DFT results

cubic ordered AgTa0.25Nb0.75O3 (Im-3m); SevenNet-l3i5 (machine-learned potential); formation energy per atom -1.8 eV atom⁻¹